Crystal  Space group  Case  Functional  Remark  Result
hexagonal lanthana  P3̄m1  titanium dopant on a lanthanum site, net magnetization 1 μB (q = +2), 0 μB (q = +1)  DD-r²SCAN  such values missed their lab check  energy released on relaxing charge state +2 from the equilibrium geometry of charge state +1 to its own 1.06 eV; mean number of phonons emitted (Huang–Rhys factor) on relaxing in charge state +2 from the charge +1 geometry 38; ħω_eff, charge state q = +2, along the +2/+1 configuration coordinate 23 meV; energy released on relaxing charge state +1 from the equilibrium geometry of charge state +2 to its own 1.18 eV; mean number of phonons emitted (Huang–Rhys factor) on relaxing in charge state +1 from the charge +2 geometry 39; ħω_eff, charge state q = +1, along the +2/+1 configuration coordinate 25 meV
zinc-blende ZnS  F-43m  S on Zn's site, net spin 0 μB at charge +2 and 1 μB at charge +1  HSE06  the spin is unsure; a lower electronic state was found; such values missed their lab check  emission FWHM at 0 K for electron capture in charge state +2 0.28 eV
reaction HfNI₃* + H* → HfNI₂* + HI* on the Hf/N-terminated HfN(100) surface  -  -  optB88-vdW//rev-vdW-DF2  the same calculation in rev-vdW-DF2 missed its lab check; freeing the products takes more than this barrier; a much lower path may exist; the path's real top is probably higher; only an estimate, as no saddle converged; a reactant or product has no intact minimum  activation barrier with respect to the separately adsorbed reactants 2.57 eV
B4 zinc(II) oxide  -  lithium–silicon complex (Li_Zn–Si_Zn), charge +1, Cs symmetry, local vibrational mode: the 3rd highest of 8 found about its light atoms  r²SCAN  its lab check passed, but had no case like this; further local modes may be missing  ²⁸Si→³⁰Si isotope shift of the harmonic frequency for the defect's Si atom -12.2 cm-1
Ti-doped t-Hf₀.₂₅Zr₀.₇₅O₂ (P42/nmc, 3.12% Ti on cation sites)  -  fully relaxed, single Zr₂₄Hf₇TiO₆₄ SQS  LDA  not checked against measurements  calculated band gap (counting any defect levels) 3.51 eV
wurtzite AlN  P63mc  interstitial Ti, charge +2, 2 unpaired electrons, no free-carrier scattering, averaged over directions  HSE06 (partly with r²SCAN force constants) + T-matrix and Boltzmann transport  the same calculation in r2SCAN missed its lab check on dopants that give free carriers; the defect's scattering is probably a little low; leaves out scattering by the defect's spin or reorientation  critical defect concentration for a 10% drop in κL at 300 K 5.2e+18 cm⁻³; critical defect concentration for a 50% drop in κL at 300 K 7.1e+19 cm⁻³
hydroxyl-covered monoclinic HfO₂(001) with a bridging OH density of 7.6 × 10¹⁴ cm⁻²  -  surface O atom (bonded to 2 Hf, and to Hf of the adsorbate; 0.8 Å below the adsorbate-free surface's top heavy atom; one of 2 alike) beside the adsorbed product of the step O-HfCl3* + H2O → O-HfCl2(OH)* + HCl (earlier: HfCl4 binds at O-H and loses Cl as HCl), 0.95 nm⁻² coverage  r²SCAN ΔSCF on r²SCAN+rVV10 geometries  its lab check passed, but had no case like this; the product may have lower forms  BE(O 1s) relative to E_vac of the surface prior to adsorption (single-line experimental calibration) 535.11 eV; O 1s core-level shift with respect to the substrate line -0.19 eV; initial-state term of ΔEB(O 1s) relative to the substrate line -0.31 eV; final-state (screening) contribution to the O 1s binding energy shift from the substrate line 0.12 eV
alpha-aluminum oxide  R3̄c  gallium–lanthanum complex (Ga_Al–La_Al), q = -2  r²SCAN  such values missed their lab check  initial-state shift in O 1s core-electron binding energy (ΔCEBE) from its perfect-crystal value, for a single atom 3.9 Å from the defect center -1.19 eV; initial-state shift in O 1s core-electron binding energy (ΔCEBE) from its perfect-crystal value, for a single atom 4.1 Å from the defect center -1.06 eV
shorted MIM capacitor with a wurtzite Al₀.₆₇Sc₀.₃₃N(0001) dielectric and Al(111) electrodes  -  8 cation planes thick, ordered alloy with zigzag chains of the rarer cation, fcc Al strained to fit the film, abrupt single-domain model, polarized from bottom to top, with one N moved from the film's outermost layer into the electrode at the bottom interface, one per 55 Å², neutral cell  PBEsol on r²SCAN+rVV10 geometries  not checked against measurements; an electrode reconstructed  reaction energy for nitrogen transfer from the film into the electrode 1.63 eV
(101) face of low cristobalite (SiO₂) bearing 4.9 F atoms per nm²  -  etch step (*O)2SiF2 + CF3(g) → (*O)SiF2(CF3) + *O• (CF3• breaking the Si-O back bond, from the Si side; once the site has reacted with 1 HF), lateral cell size: 1.63 nm²  r²SCAN+rVV10  -  Si-C distance at the transition state (a bond that the reaction forms) 1.92 Å; scissile Si–O bond length in the transition structure 2.07 Å
tantalum disilicide  P6₂22  niobium impurity atoms dissolved, chemical potentials bounded by the elemental phases or spontaneous vacancy formation, competing compounds not considered  RPBE on r²SCAN geometries  not checked against measurements  equilibrium interstitial diffusion activation energy Q in the Ta-rich limit, measured from its lowest-energy site 6.31 eV; equilibrium interstitial diffusion activation energy Q in the Si-rich limit, measured from its lowest-energy site 7.65 eV
β-silicon carbide  -  zinc dopant on a silicon site, 3C host, spin-1/2 center in the -1 charge state, symmetry close to C_3v  PBEsol on HSE06 geometries  -  combined contribution of all carbon atoms to the net spin magnetisation 0.84 electrons; combined contribution of all silicon atoms to the net spin magnetisation 0.08 electrons; combined contribution of all zinc atoms to the net spin magnetisation 0.08 electrons
amorphous In-Zn-O with In:Zn = 2:1  -  O atom (neighbours Zn at 1.92 Å (which has 4 O), Zn at 2.02 Å (5 O), In at 2.15 Å (5 O), In at 2.23 Å (6 O)), defect-free quenched configuration #7  r²SCAN  not checked against measurements; a learned potential made the glass  initial-state O 1s core-level binding energy shift relative to the O average in the defect-free film 0.34 eV
InGaZnO₄ in the R3m structure with 11.1% As occupancy of the Zn positions (dopant density 1.4×10²¹ cm⁻³)  -  crystal with separate Ga and Zn layers, periodic neutral impurities, cell held at the host r2SCAN lattice, point group 1 at the dopant, SOC neglected  HSE06 on r²SCAN geometries  not checked against measurements; another form is close in energy, and other methods may prefer it; the valence band edge is ill-defined  calculated lowest in-gap impurity band centre, E − E_VBM 0.05 eV; calculated lower band edge of the lowest impurity band inside the band gap above the valence-band top 0.02 eV; calculated top of the lowest impurity band in the gap above the valence band edge 0.12 eV; occupation of the lowest impurity band in the band gap 100 %; As-projected weight of the lowest gap impurity band 0.0 %; arsenic-neighbour weight of the lowest impurity band in the gap 27 %
C  Fd-3m  Tc on C's site, charge +1, spin 1, about Td symmetry, nucleus: C with 4 C at 1.54 Å, 3.57 Å from the atom with the most spin, mean of 6 alike  PBEsol on HSE06 geometries  -  A_iso(¹³C) 0.06 MHz; dipolar part of the ¹³C hyperfine interaction, (A∥ − A_iso)/2 0.43 MHz; Voronoi spin population of the atom 0.000 electrons
titanium diboride  P6/mmm  (101̄1) cleavage, in the AlB₂ structure  r²SCAN  this method missed its lab check; leaves out plastic flow and lattice trapping  ideally brittle (Griffith) mode I toughness, minimised over crack front orientation 1.93 MPa m^0.5; maximum Griffith mode-I fracture toughness over crack-front directions 2.02 MPa m^0.5
aqueous conversion of [Sc(C3H2O4)2(H2O)2]⁻ (octahedral, singlet, ligand bound by 4 carboxyl O) to [Sc(C3H2O4)2(H2O)3]⁻ (pentagonal bipyramidal, singlet, ligand bound by 4 carboxyl O)  -  balanced by liquid water; ligand, in any protonation state: malonate  PBE0-D3(BJ)/SMD//B3LYP-D4 with no outer waters  not checked against measurements  standard-state Gibbs free energy change (25 °C) 33.7 kJ/mol
titanium cluster (n = 2) on a bare RuO₂(110) substrate  -  most stable isomer identified, with any surface reaction  RPBE  the same calculation in r2SCAN+rVV10 missed its lab check; it reacts with the surface, and a lower structure may well be missing; the slab's magnetism may be an artefact  Eb/n relative to isolated adatoms (positive = attractive) 0.30 eV
interstitial H near the interface of SiO2 on 4H-SiC(1-100)  -  5.6 Å into the amorphous SiO2 from interface 2, bonded to 1 O at charge +1, bonded to 1 O at charge -1  HSE06  one site in one model; includes a wider rearrangement of the stack; its rebonding leaves an atom further out short of a bond; involves a charge that breaks a bond of the interface's own; the H stays a proton, with its electrons on the stack's own atoms; not converged with the cell's size; its depth differs with its charge; this method missed its lab check; includes rebonding  mass-weighted distortion ΔQ (+1/-1) 18.5 amu^½ Å
WO₃ in non-crystalline form  -  reaction W-O + HBr → W-Br + H-O of one molecule with one W-O bond, at one 1.7 Å bond picked for a low transition state, with the attacked W bonded to 5 O, and the leaving O to 1 W, before the molecule comes  r²SCAN+rVV10  a learned potential made the glass; its cells are open ones, with large voids  Bader charge on W at the site of attack 2.98 e; net Bader charge on the departing O -0.80 e
monolayer boron phosphide on a polar monolayer of α-In2Se3-type Ga2Se3  -  2×2 on √3×√3 cells, rotated by 30°, the polar layer strained to fit, the polar layer's dipole away from boron phosphide, which lies on its sixfold side  rev-vdW-DF2 with spin-orbit coupling  not checked against measurements  valence band offset (boron phosphide's edge minus the polar layer's) 0.323 eV; valence band edge of boron phosphide relative to the vacuum below the polar layer -4.475 eV; conduction band offset (boron phosphide's edge minus the polar layer's) 0.798 eV; conduction band edge of boron phosphide relative to the vacuum below the polar layer -3.047 eV
HBr on am-Ta₂O₅ with a surface OH concentration of 4.7×10¹⁴ cm⁻²  -  coverage 0.79 per nm², reacted: split into Br (on Ta) and H (on O), 1 Br-H bond opened  RPBE-D3//r²SCAN+rVV10  not checked against measurements; one small patch, and a learned potential made the glass; the surface is metastable, as it has a lower form; other products may be lower  reactive chemisorption energy, gas-phase reference (negative = exothermic) -1.35 eV
a-In–Ga–Zn–O with cation ratio In:Ga:Zn = 2:3:1  -  In atom (bonded to 6 O; to 5 O without the defect; 2.86 Å from the defect) at interstitial H (charge -1; as a hydroxyl; nearest metals Ga at 2.4 Å, Ga at 2.8 Å, Zn at 2.8 Å, In at 2.9 Å and In at 3.1 Å)  r²SCAN  such values missed their lab check, which had only other elements; a learned potential made the glass; it may ionize in a larger cell; metals trap two of the electrons, and in HSE06 such forms are almost never as stable as charge +1; includes a lasting rearrangement of the glass  ¹¹⁵In C_Q 84 MHz; ηQ 0.60
indium gallium zinc oxide  R3m  phosphorus dopant on an oxygen site, site 3a, first coordination shell 3 × Ga, average site–Ga distance 1.91 Å  r²SCAN with HSE06 band edges  a further charge may be stable; this method missed its lab check  highest stable charge q 7 e